Compound	Symmetry	Case	Theory	Remark	Result
Ge in place of one Ni atom 1.4 Å below the Al-terminated NiAl(100) surface	-	-	r2SCAN+rVV10 on rescaled rev-vdW-DF2 geometries	the same calculation in rev-vdW-DF2 missed its lab check on pure metals; metastable, as the impurity lies over 1 eV lower away from the site; reference state: run without spin, though it may be magnetic	segregation energy (from the like site 4.3 Å deep, negative if this site is favored) -0.23 eV
ZnSe	#216	Br substituting for Se at an intrinsic stacking fault (ISF) on (111), charge state +1	HSE06 on r2SCAN geometries	not checked against measurements	segregation energy (on the site nearest the fault plane, negative if bound, from the side of the polar fault on which the guest's energy is lower) -0.005 eV; segregation energy (on the lowest site near the fault, negative if bound, from the side of the polar fault on which the guest's energy is lower) -0.011 eV
SiC	P63mc	Ge on Si's site at the single Shockley stacking fault (3,1) on (0001), 4H polytype, Zhdanov numbers counted towards the Si face, charge 0	PBEsol on rescaled r2SCAN geometries (VASP)	not checked against measurements	segregation energy (on the site nearest the fault plane, negative if bound, from the bulk's hexagonal site) 0.019 eV; segregation energy (on the lowest site near the fault, negative if bound, from the bulk's hexagonal site) 0.000 eV
Si-terminated IrSi(011) surface with one Si atom at 1.5 Å depth replaced by Mo	-	cell edges b₀ < a₀ < c₀	rev-vdW-DF2	this method missed its lab check on pure metals; a whole plane shifted sideways, so it may depend on the slab's size; reference state: a whole plane shifted sideways, so it may depend on the slab's size	segregation energy (from the like site 4.5 Å deep, negative if this site is favored) -0.06 eV
Ru	#194	Mn solute atom at an Ru lattice site near the I1 SF on (0001)	r2SCAN	not checked against measurements	segregation energy (on the site nearest the fault plane, negative if bound) -0.188 eV
W_Co in CoSi$_{2}$(110) (top surface layer, Co/Si-terminated)	-	-	RPBE on rescaled rev-vdW-DF2 geometries	the same calculation in rev-vdW-DF2 missed its lab check on pure metals; reference state: metastable, as the impurity lies lower away from the site	segregation energy (from the like site 3.8 Å deep, negative if this site is favored) -0.60 eV
Al3Sc	Pm-3m	Nb on Al's site at the antiphase boundary on (111), with a shift of 1/2[1-10]	PBEsol on rescaled r2SCAN geometries (VASP)	not checked against measurements	segregation energy (on the site nearest the fault plane, negative if bound) -0.146 eV; segregation energy (on the lowest site near the fault, negative if bound) -1.317 eV
GaSb	#216	Y_Ga at the (110) APB, charge state 0	r2SCAN (VASP)	not checked against measurements	segregation energy (on the site nearest the fault plane, negative if bound) 0.613 eV; segregation energy (on the lowest site near the fault, negative if bound) -0.057 eV
TaSi$_{2}$	#180	Si-site S at a (0001) planar stacking fault (SF), one half-crystal displaced by 1/6[2$\bar{1}$$\bar{1}$0] relative to the other	RPBE on r2SCAN geometries	not checked against measurements	segregation energy (on the site nearest the fault plane, negative if bound) -0.260 eV; segregation energy (on the lowest site near the fault, negative if bound) -0.460 eV
AlP	#216	As substituting for Al at an intrinsic stacking fault (ISF) on (111), charge state 0	r2SCAN (VASP)	not checked against measurements	segregation energy (on the site nearest the fault plane, negative if bound) -0.140 eV; change in the fault energy per 1% of sites (of the Al sites, estimated for a dilute random solution) -2.8 mJ/m²
BAs	F-43m	Cd on B's site at the coherent twin boundary on (111), a rotation twin, charge -1	HSE06 on r2SCAN geometries (VASP)	not checked against measurements; uncertain by about 0.005 eV from the potential step across the fault	segregation energy (on the site nearest the fault plane, negative if bound, from the side of the polar fault on which the guest's energy is lower) -0.149 eV
BN	#216	Li interstitial at the (111) intrinsic stacking fault, charge state +1	PBEsol on r2SCAN geometries	not checked against measurements	segregation energy (on the lowest site in the fault, negative if bound, from the side of the polar fault on which the guest's energy is lower) -0.655 eV
GaAs	#216	Se_As at the (110) APB, after shear displacement parallel to the boundary plane, starting from the ideal structure, defect charge q = +1	HSE06 on r2SCAN geometries (VASP)	not checked against measurements	segregation energy (on the site nearest the fault plane, negative if bound) 0.389 eV; segregation energy (on the lowest site near the fault, negative if bound) -0.043 eV
InP	F-43m	interstitial He at the intrinsic stacking fault on (111), charge 0	HSE06 on r2SCAN geometries (VASP)	not checked against measurements	segregation energy (on the lowest site in the fault, negative if bound) -0.186 eV
Al	#225	Nb substituting for Al at the (111) coherent twin boundary	RPBE on rescaled r2SCAN geometries (VASP)	not checked against measurements; the reference site may not be converged	segregation energy (on the site nearest the fault plane, negative if bound) -0.054 eV
W	#229	Si substituting for W at the unstable stacking fault for 1/2[11$\bar{1}$] slip on (112)	r2SCAN	not checked against measurements	segregation energy (on the site nearest the fault plane, negative if bound) -1.187 eV